First-principles data

WCoCuAl [P4mm], (110) slab, slab thickness = 5.9 Å
functional: DFT-PBEsol
density of states N(E) averaged over approximately EF ± 0.2 eV: 1.035 states/eV per atom
near-EF spin polarization: -22.79 %
largest on-site spin moment: 0.856 μ_B

CoPd3 [Pm-3m], (111) surface, 4.5 Å film
functional: r2SCAN+rVV10
density of states N(E) averaged over approximately EF ± 0.2 eV: 1.142 states/eV per atom
near-EF spin polarization: -68.96 %
largest on-site spin moment: 2.312 μ_B

MoN [I4/mmm]
functional: DFT-PBE
density of states N(E) averaged over approximately EF ± 0.2 eV: 0.477 states/eV per atom
average Fermi velocity: 4.643 10⁵ m/s

PtNiSi2 [Pmc21], (010) slab, slab thickness = 5.9 Å
functional: DFT-PBE
density of states N(E) averaged over approximately EF ± 0.2 eV: 0.637 states/eV per atom

CsCl-type TaW
functional: WC
density of states N(E) averaged over approximately EF ± 0.2 eV: 0.714 states/eV per atom
average Fermi velocity: 6.909 10⁵ m/s

SnGe [Pmma], (001) slab, slab thickness 18.8 Å, H-passivated
functional: RPBE
remark: doubtful
density of states N(E) averaged over approximately EF ± 0.2 eV: 0.051 states/eV per atom

Cu3Al2 [C2/m]
functional: DFT (LDA)
density of states N(E) averaged over approximately EF ± 0.2 eV: 0.202 states/eV per atom

In2Te3 [R-3m]
functional: r2SCAN+rVV10
density of states N(E) averaged over approximately EF ± 0.2 eV: 0.218 states/eV per atom